{"compound": "VSe2", "system": "sheet", "method": "rSCAN", "work function [eV]": 5.16}
{"compound": "Ni2P2As3F3", "space_group": "#8", "system": "sheet, number of layers: 1", "method": "DFT (LDA)", "remark": "doubtful", "work function [eV]": 4.94}